rhombohedral TaO (R-3m) by PBEsol+SOC => density of states within about 0.2 eV of the Fermi energy 0.436 states/eV per atom, average electron speed at the Fermi level 7.367 10⁵ m/s
hexagonal Ag₃Pt₂Sr (P6/mmm) by BEEF-vdW => cell volume per atom 21 Å3/atom
rhombohedral MoZnF₆ (R-3) by r2SCAN => frequency of the lowest Γ-point optical mode (negative values denote imaginary frequencies) 115.9 1/cm
tetragonal SnCdCu₂Te₄ (I-42m), uniaxial [100] strain of +2.25%, laterally clamped by PBEsol => strain-induced change in total energy 2.991 meV atom⁻¹, uniaxial normal stress (compression negative) 1.443 GPa
triclinic Sn₂Ti₂Te₃SSe₄ (P1) by r2SCANh => calculated VBM–CBM gap 0.9 eV
HfSiC2 (P63mc), at 7.5 GPa by MS2 => calculated VBM–CBM gap 1.1 eV
tetragonal ZnRb₂GeSe₄ (I-42m) by TM => calculated VBM–CBM gap 1.8 eV
rhombohedral VB₂ (R-3m), in the CrB₂ lattice by r2SCAN => frequency of the lowest Γ-point optical mode (negative values denote imaginary frequencies) 324.3 1/cm